{"formula": "Mg5InSn2", "sg": "Immm", "xc": "DFT-r2SCAN", "orbital-resolved DOS at EF for In 5s (eV⁻¹ per In atom)": 0.10, "orbital-resolved DOS at EF for In 5p (eV⁻¹ per In atom)": 0.48, "orbital-resolved DOS at EF for Sn 5s (eV⁻¹ per Sn atom)": 0.053, "orbital-resolved DOS at EF for Sn 5p (eV⁻¹ per Sn atom)": 0.41}
{"formula": "ScCoB4", "sg": "Pbam", "xc": "DFT-r2SCAN", "orbital-resolved DOS at EF for Sc 3d (eV⁻¹ per Sc atom)": 0.37, "orbital-resolved DOS at EF for Co 3d (eV⁻¹ per Co atom)": 0.88, "orbital-resolved DOS at EF for B 2p (eV⁻¹ per B atom)": 0.14}
{"formula": "MgAu₂Zn₃ intermetallic", "sg": "Immm, no. 71", "xc": "DFT-r2SCAN", "orbital-resolved DOS at EF for Au 5d (eV⁻¹ per Au atom)": 0.049, "orbital-resolved DOS at EF for Zn 3d (eV⁻¹ per Zn atom)": 0.005}
{"formula": "Sc₃Zn₂Ga₃ intermetallic", "sg": "Cmcm, no. 63", "xc": "DFT-r2SCAN", "orbital-resolved DOS at EF for Sc 3d (eV⁻¹ per Sc atom)": 0.74, "orbital-resolved DOS at EF for Zn 3d (eV⁻¹ per Zn atom)": 0.014, "orbital-resolved DOS at EF for Ga 4s (eV⁻¹ per Ga atom)": 0.015, "orbital-resolved DOS at EF for Ga 4p (eV⁻¹ per Ga atom)": 0.21}
{"formula": "KHg", "sg": "P-1", "xc": "DFT-r2SCAN", "orbital-resolved DOS at EF for Hg 5d (eV⁻¹ per Hg atom)": 0.003}
{"formula": "yttrium cobalt sulfide Y₇CoS₅", "sg": "Cmcm, no. 63", "xc": "DFT-r2SCAN", "orbital-resolved DOS at EF for Y 4d (eV⁻¹ per Y atom)": 0.56, "orbital-resolved DOS at EF for Co 3d (eV⁻¹ per Co atom)": 0.37, "orbital-resolved DOS at EF for S 3p (eV⁻¹ per S atom)": 0.065}
{"formula": "Ta₃Mo₂ intermetallic", "sg": "I4/mmm, no. 139", "xc": "DFT-r2SCAN", "orbital-resolved DOS at EF for Ta 5d (eV⁻¹ per Ta atom)": 0.63, "orbital-resolved DOS at EF for Mo 4d (eV⁻¹ per Mo atom)": 0.89}
{"formula": "NdRhIn intermetallic", "sg": "P6̄2m, no. 189", "xc": "DFT-r2SCAN", "orbital-resolved DOS at EF for Nd 5d (eV⁻¹ per Nd atom)": 0.73, "orbital-resolved DOS at EF for Rh 4d (eV⁻¹ per Rh atom)": 0.52, "orbital-resolved DOS at EF for In 5s (eV⁻¹ per In atom)": 0.042, "orbital-resolved DOS at EF for In 5p (eV⁻¹ per In atom)": 0.68}
{"formula": "Ti₂IrPtCu₂In₂", "sg": "P4̄m2, no. 115", "xc": "DFT-r2SCAN", "orbital-resolved DOS at EF for Ti 3d (eV⁻¹ per Ti atom)": 1.51, "orbital-resolved DOS at EF for Ir 5d (eV⁻¹ per Ir atom)": 0.38, "orbital-resolved DOS at EF for Pt 5d (eV⁻¹ per Pt atom)": 0.16, "orbital-resolved DOS at EF for Cu 3d (eV⁻¹ per Cu atom)": 0.26, "orbital-resolved DOS at EF for In 5s (eV⁻¹ per In atom)": 0.020, "orbital-resolved DOS at EF for In 5p (eV⁻¹ per In atom)": 0.34}
{"formula": "La₂Ag₆Zn intermetallic", "sg": "P3̄m1, no. 164", "xc": "DFT-r2SCAN", "orbital-resolved DOS at EF for La 5d (eV⁻¹ per La atom)": 1.43, "orbital-resolved DOS at EF for La 4f (eV⁻¹ per La atom)": 0.13, "orbital-resolved DOS at EF for Ag 4d (eV⁻¹ per Ag atom)": 0.051, "orbital-resolved DOS at EF for Zn 3d (eV⁻¹ per Zn atom)": 0.009}
{"formula": "TiRhSn intermetallic", "sg": "P6̄2m, no. 189", "xc": "DFT-r2SCAN", "orbital-resolved DOS at EF for Ti 3d (eV⁻¹ per Ti atom)": 0.60, "orbital-resolved DOS at EF for Rh 4d (eV⁻¹ per Rh atom)": 0.29, "orbital-resolved DOS at EF for Sn 5s (eV⁻¹ per Sn atom)": 0.025, "orbital-resolved DOS at EF for Sn 5p (eV⁻¹ per Sn atom)": 0.056}
{"formula": "ytterbium palladium germanide Yb₂PdGe₆", "sg": "Cmce, no. 64", "xc": "DFT-r2SCAN", "orbital-resolved DOS at EF for Yb 5d (eV⁻¹ per Yb atom)": 0.27, "orbital-resolved DOS at EF for Yb 4f (eV⁻¹ per Yb atom)": 1.67, "orbital-resolved DOS at EF for Pd 4d (eV⁻¹ per Pd atom)": 0.16, "orbital-resolved DOS at EF for Ge 4s (eV⁻¹ per Ge atom)": 0.017, "orbital-resolved DOS at EF for Ge 4p (eV⁻¹ per Ge atom)": 0.22}
{"formula": "Sc₆MnSn₂ intermetallic", "sg": "P6̄2m, no. 189", "xc": "DFT-r2SCAN", "orbital-resolved DOS at EF for Sc 3d (eV⁻¹ per Sc atom)": 0.73, "orbital-resolved DOS at EF for Mn 3d (eV⁻¹ per Mn atom)": 0.74, "orbital-resolved DOS at EF for Sn 5s (eV⁻¹ per Sn atom)": 0.008, "orbital-resolved DOS at EF for Sn 5p (eV⁻¹ per Sn atom)": 0.28}
{"formula": "Ba₇In(BO₃)₆", "sg": "R3̄, no. 148", "xc": "DFT-r2SCAN", "orbital-resolved DOS at EF for Ba 5d (eV⁻¹ per Ba atom)": 0.045, "orbital-resolved DOS at EF for In 5s (eV⁻¹ per In atom)": 0.005, "orbital-resolved DOS at EF for In 5p (eV⁻¹ per In atom)": 0.010, "orbital-resolved DOS at EF for B 2p (eV⁻¹ per B atom)": 0.003, "orbital-resolved DOS at EF for O 2p (eV⁻¹ per O atom)": 0.64}
{"formula": "rhodium vanadium telluride RhV₂Te₆", "sg": "C2/m, no. 12", "xc": "r2SCAN+rVV10", "orbital-resolved DOS at EF for Rh 4d (eV⁻¹ per Rh atom)": 0.086, "orbital-resolved DOS at EF for V 3d (eV⁻¹ per V atom)": 0.45, "orbital-resolved DOS at EF for Te 5s (eV⁻¹ per Te atom)": 0.005, "orbital-resolved DOS at EF for Te 5p (eV⁻¹ per Te atom)": 0.19}
{"formula": "Ti₅B₂P", "sg": "I4/mcm, no. 140", "xc": "DFT-r2SCAN", "orbital-resolved DOS at EF for Ti 3d (eV⁻¹ per Ti atom)": 0.94, "orbital-resolved DOS at EF for B 2p (eV⁻¹ per B atom)": 0.11, "orbital-resolved DOS at EF for P 3p (eV⁻¹ per P atom)": 0.050}
{"formula": "EuCu(CO₃)₂", "sg": "C2/c, no. 15", "xc": "r2SCAN+U", "orbital-resolved DOS at EF for Eu 5d (eV⁻¹ per Eu atom)": 0.032, "orbital-resolved DOS at EF for Eu 4f (eV⁻¹ per Eu atom)": 3.55, "orbital-resolved DOS at EF for Cu 3d (eV⁻¹ per Cu atom)": 2.12, "orbital-resolved DOS at EF for C 2p (eV⁻¹ per C atom)": 0.021, "orbital-resolved DOS at EF for O 2p (eV⁻¹ per O atom)": 0.14}
{"formula": "iridium indium germanide IrInGe", "sg": "Pnma, no. 62", "xc": "DFT-r2SCAN", "orbital-resolved DOS at EF for Ir 5d (eV⁻¹ per Ir atom)": 0.50, "orbital-resolved DOS at EF for In 5s (eV⁻¹ per In atom)": 0.11, "orbital-resolved DOS at EF for In 5p (eV⁻¹ per In atom)": 0.20, "orbital-resolved DOS at EF for Ge 4s (eV⁻¹ per Ge atom)": 0.11, "orbital-resolved DOS at EF for Ge 4p (eV⁻¹ per Ge atom)": 0.23}
{"formula": "LaAg3Sn2", "sg": "C2/m", "xc": "DFT-r2SCAN", "orbital-resolved DOS at EF for La 5d (eV⁻¹ per La atom)": 0.45, "orbital-resolved DOS at EF for La 4f (eV⁻¹ per La atom)": 0.086, "orbital-resolved DOS at EF for Ag 4d (eV⁻¹ per Ag atom)": 0.049, "orbital-resolved DOS at EF for Sn 5s (eV⁻¹ per Sn atom)": 0.028, "orbital-resolved DOS at EF for Sn 5p (eV⁻¹ per Sn atom)": 0.39}
{"formula": "Ca₃AgIn₃ intermetallic", "sg": "C2/m, no. 12", "xc": "DFT-r2SCAN", "orbital-resolved DOS at EF for Ca 3d (eV⁻¹ per Ca atom)": 0.35, "orbital-resolved DOS at EF for Ag 4d (eV⁻¹ per Ag atom)": 0.051, "orbital-resolved DOS at EF for In 5s (eV⁻¹ per In atom)": 0.040, "orbital-resolved DOS at EF for In 5p (eV⁻¹ per In atom)": 0.61}
{"formula": "BaSrAuAl intermetallic", "sg": "R3m, no. 160", "xc": "r2SCAN+rVV10", "orbital-resolved DOS at EF for Ba 5d (eV⁻¹ per Ba atom)": 0.87, "orbital-resolved DOS at EF for Sr 4d (eV⁻¹ per Sr atom)": 0.63, "orbital-resolved DOS at EF for Au 5d (eV⁻¹ per Au atom)": 0.076, "orbital-resolved DOS at EF for Al 3p (eV⁻¹ per Al atom)": 0.85}
{"formula": "vanadium iron platinum nitride V₂FePtN", "sg": "P4/mmm, no. 123", "xc": "DFT-r2SCAN", "orbital-resolved DOS at EF for V 3d (eV⁻¹ per V atom)": 1.11, "orbital-resolved DOS at EF for Fe 3d (eV⁻¹ per Fe atom)": 0.82, "orbital-resolved DOS at EF for Pt 5d (eV⁻¹ per Pt atom)": 0.29, "orbital-resolved DOS at EF for N 2p (eV⁻¹ per N atom)": 0.070}
{"formula": "TiNi₂Ga₂ intermetallic", "sg": "Pmmn, no. 59", "xc": "DFT-r2SCAN", "orbital-resolved DOS at EF for Ti 3d (eV⁻¹ per Ti atom)": 0.70, "orbital-resolved DOS at EF for Ni 3d (eV⁻¹ per Ni atom)": 0.39, "orbital-resolved DOS at EF for Ga 4s (eV⁻¹ per Ga atom)": 0.019, "orbital-resolved DOS at EF for Ga 4p (eV⁻¹ per Ga atom)": 0.21}
{"formula": "Hf₂ZrIr intermetallic", "sg": "P4/mmm, no. 123", "xc": "DFT-r2SCAN", "orbital-resolved DOS at EF for Hf 5d (eV⁻¹ per Hf atom)": 0.75, "orbital-resolved DOS at EF for Zr 4d (eV⁻¹ per Zr atom)": 0.61, "orbital-resolved DOS at EF for Ir 5d (eV⁻¹ per Ir atom)": 0.62}